Calculated properties

According to rev-vdW-DF2, NH3 adsorbed on Mo(321) precovered with 1.8 acac per nm² (1.67 nm² cell, acac: acetylacetonate) (remark: the layer has a lower arrangement that the search missed) has a shortest N–Mo bond length between adsorbate and surface of 2.29 Å and an intra-adsorbate N–H bond length of 1.03 Å.